Computed values

| compound | space group | case | theory | result |
|---|---|---|---|---|
| luzonite-type In0.25Ga0.75N | - | uniaxially strained by -1% along [110] | PBEsol on HSE06 bands+SOC | μ_n (directional avg., T = 300 K) 2217 cm² V⁻¹ s⁻¹; longitudinal electron mobility (parallel to stress, 300 K) 2176 cm² V⁻¹ s⁻¹; μ_n (⊥ stress, avg., 300 K) 2238 cm² V⁻¹ s⁻¹; directionally averaged hole mobility at 300 K 74.65 cm² V⁻¹ s⁻¹; hole mobility parallel to the applied stress at 300 K 138.0 cm² V⁻¹ s⁻¹; average hole mobility perpendicular to the stress at 300 K 42.97 cm² V⁻¹ s⁻¹ |
| ordered Na0.25Li0.75Cl | Imm2 | - | DFT-r2SCAN | harmonic mean of the directional hole effective masses 1.242 m_e; highest Gamma-point phonon wavenumber of the calculated cell 392.3 cm^-1 |
| MgV2O6 | C2/m | (010) in-plane biaxial strain of -0.8% | GLLB-SC | theoretical lowest direct band-gap energy E_dir 4.549 eV |
| Be2CuAlTe4 | I-42m | - | DFT-HSE06 | theoretical bandgap 2.34 eV |